DFT results

| Formula | Symmetry | Theory | Remark | Highest Γ-point phonon frequency [cm⁻¹] |
|---|---|---|---|---|
| Zr2Pd2AlSb | I-42d, #122 | HSE | without LO-TO splitting | 299 |